Simulation summary

| Formula | Symmetry | System | Functional | Remark | Result |
|---|---|---|---|---|---|
| NiSnN2 | I-42d | - | DFT (PBEsol) | - | density of states within about 0.2 eV of the Fermi level 0.610 states/eV per atom |
| Mn5Pd | P-3m1 | - | N12 | doubtful | density of states within about 0.2 eV of the Fermi level 1.473 states/eV per atom |
| D1a TiCu4 | - | +4.5% biaxial strain in the (001) plane, other dimensions held | DFT (PBEsol) | - | density of states within about 0.2 eV of the Fermi level 0.548 states/eV per atom; energy relative to the unstrained cell 43.38 meV/atom; mean in-plane stress, positive in tension 11.73 GPa |
| CaLaZn | I4mm | +1.6% uniaxial strain along [100] | TM | - | density of states within about 0.2 eV of the Fermi level 0.965 states/eV per atom; mean Fermi velocity 2.507 10⁵ m/s |